Calculated properties

At the DFT (PBEsol) level, Y-doped rutile TiO2 with 2 Y replacing Ti and 1 O vacancy per 8 formula units (lowest arrangement found, (110) film clamped to the lattice of IrO2, space group Cm) (remark: not checked against measurements; the rutile cell may be better seen as another phase, as it has trigonal-prismatic sites; the rutile cell is partly reconstructed; for one orientation of the dopants) shows an elastic strain energy relative to the stress-free state of 69.7 meV per formula unit and a mean of the two in-plane principal stresses (tension taken as positive) of -1.7 GPa.